{"compound": "MgHgAl4O8", "space_group": "No. 216", "method": "PBEsol", "remark": "doubtful", "directionally averaged hole effective mass (harmonic mean) [m₀]": 0.882}
{"compound": "ScInN2", "space_group": "No. 5", "method": "r2SCAN+D3(BJ)", "directionally averaged hole effective mass (harmonic mean) [m₀]": 1.494}
{"compound": "tungsten trioxide", "space_group": "No. 63", "system": "+3% shear strain between [001] and [100]", "method": "PBE", "remark": "doubtful", "directionally averaged hole effective mass (harmonic mean) [m₀]": 1.647}
{"compound": "Sr2ZrPbO6", "space_group": "No. 38", "method": "vdW-DF", "directionally averaged hole effective mass (harmonic mean) [m₀]": 1.874}